Calculated properties

[HSE06 on r2SCAN geometries] SnO2:Ce (P42/mnm, 6.25% of the Sn sublattice, [Ce] = 1.7×10²¹ cm⁻³), periodic array of neutral dopants, at the undoped r2SCAN lattice, no spin-orbit coupling (remark: not checked against measurements): mean energy of the Ce f level in the conduction band (above the valence band edge) = 4.45 eV, bottom of the Ce f level in the conduction band (above the valence band edge) = 4.21 eV, top of the Ce f level in the conduction band (above the valence band edge) = 4.79 eV, filling of the Ce f level in the conduction band = 0.0 %, share on Ce of the Ce f level in the conduction band = 91 %
[r²SCAN] heavily cerium-doped SnO2 (P42/mnm) with 2.08% tin-site substitution (5.7×10²⁰ cm⁻³), periodic array of neutral dopants, at the undoped r2SCAN lattice, no spin-orbit coupling (remark: not checked against measurements): mean energy of the Ce f level in the conduction band (above the valence band edge) = 2.76 eV, bottom of the Ce f level in the conduction band (above the valence band edge) = 2.37 eV, top of the Ce f level in the conduction band (above the valence band edge) = 3.2 eV, filling of the Ce f level in the conduction band = 0.0 %, share on Ce of the Ce f level in the conduction band = 90 %